| compound | space group | case | method | remark | result |
|---|---|---|---|---|---|
| hydroxylated rutile SnO2(110), with 4.7 terminal OH and 4.7 bridging OH per nm² | - | reaction OH* + BuSH → SBu* + H2O (BuSH = butanethiol), 1.29 nm² supercell, gas pressure 10 Pa | transition-state theory on HSE06-D3(BJ)//r2SCAN+rVV10 | not checked against measurements; sensitive to the slab's thickness | Arrhenius activation energy of the gaseous product's desorption step, 250 °C 0.45 eV; log10[k_des(product) (s⁻¹)] at 250 °C 11.2 |
| Cu | Fm-3m | Mo migration by the vacancy mechanism, on Cu's site, paired with a vacancy of Cu | PBEsol on r2SCAN geometries | the same calculation in r2SCAN missed its lab check on differences between solutes | diffusion activation energy at the equilibrium vacancy concentration 2.14 eV; diffusion activation energy at constant vacancy concentration 0.89 eV |
| oxygen interstitial defect in a-In-Zn-O, In/Zn = 5/1 | - | site hosting a peroxo group at defect charge 0, each O bound to two In (2.11, 2.17 Å for one and 2.12, 2.16 Å for the other), Fermi level at the bottom of the conduction band, with respect to 1/2 O₂ | DD-PBE0 | a learned potential made the glass; not checked against measurements, and a related check on crystals missed; one site in one model; includes a lasting rearrangement of the glass | E_form, charge state -2 -0.67 eV |
| 3-layer MoS₂ with AbA CaC AbA stacking | - | site order: bottom to top, uppercase = anion | LDA | not checked against measurements | van der Waals gap between the facing atomic planes of layers 1 and 2 from the bottom 2.894 Å; van der Waals gap between the facing atomic planes of layers 2 and 3 from the bottom 2.894 Å |
| gas-phase reaction Cu(acac)(PEt3) → Cu(acac) + PEt3 | - | acac: acetylacetonato | a collision-limit estimate on ωB97M-V//PBE0-D3(BJ) | not checked against measurements | upper bound on log10(k∞/s⁻¹) at 200 °C -1.1; upper bound on log10(k∞/s⁻¹) at 300 °C 2.3; upper bound on log10(k∞/s⁻¹) at 400 °C 4.7 |
| beta-Ga2O3 | C2/m | interstitial Cr | HSE06 | a lower state may be missing; less sure for a partly filled d or f shell; the host's gap may be too narrow; this method missed its lab check | E(3+/4+) - E_VBM 0.89 eV; E_CBM - E(3+/4+) 3.33 eV; E(2+/3+) - E_VBM 3.55 eV; E_CBM - E(2+/3+) 0.67 eV |
| bare Ru(0001) surface | - | bis(2,4-dimethylpentadienyl)ruthenium adsorbed on a full inhibitor layer of (dimethylamino)trimethylsilane (bound by SiMe3(NMe2) → SiC5H14N* + ½ H2; 1.9 per nm²), 1.57 nm² supercell, gas pressure 10 Pa | transition-state theory on optB88-vdW//r2SCAN+rVV10 | not checked against measurements; with estimated vibrations | log10 of the equilibrium fractional coverage by the intact molecule at 250 °C, ignoring reactions -9.9 |
| YPdZn | Pnma | r2SCAN structure, axes b < a < c | LAK | - | ballistic conductance per unit area across the (111) plane 0.556 ×10¹⁵ S/m² |
| Cl adatom on Al/Rh-terminated RhAl(110) | - | - | detailed balance with unit sticking on optB88-vdW//rev-vdW-DF2 | the same calculation in rev-vdW-DF2 missed its lab check on binding energies | log10 k_des (s⁻¹) at 200 °C -22.6; log10 k_des (s⁻¹) at 300 °C -16.2; log10 k_des (s⁻¹) at 400 °C -11.7 |
| monoclinic HfO₂ | - | Oᵢ–Oᵢ complex, charge -2, atom: O with 1 O at 1.45 Å and 4 Hf at 2.08 to 2.74 Å, part of the defect | HSE06 ΔSCF on r2SCAN geometries | such values missed their lab check | O 1s BE shift referenced to the mean over O sites in the pristine host 1.09 eV |
| α-Al₂O₃ | - | Se_O center, N↑ − N↓ equivalent to 1 μB at q = +5 and 0 μB at q = +4 | DD-r2SCAN | it has rearranged away from the named sites; an unsure charge correction; such barriers missed their lab check, and real ones can be far lower | ΔEb for hole capture, q = +4 (classical, from potential energy curves along the configuration coordinate) 0.09 eV; nonradiative hole capture barrier in the Marcus approximation, charge state +4 before capture 0.08 eV |
| homogeneous gas-phase protolytic reaction between SiCl(CH₃)₃ and HCl producing SiCl₂(CH₃)₂ and CH₄ | - | - | transition-state theory with Eckart tunneling on ωB97M-V//ωB97X-D3(BJ) | this method missed its lab check on rates | log₁₀[k∞(100 °C)/(cm³ molec⁻¹ s⁻¹)] -34.9; log₁₀[k∞(200 °C)/(cm³ molec⁻¹ s⁻¹)] -30.4; log₁₀[k∞(300 °C)/(cm³ molec⁻¹ s⁻¹)] -27.4; log₁₀[k∞(400 °C)/(cm³ molec⁻¹ s⁻¹)] -25.3 |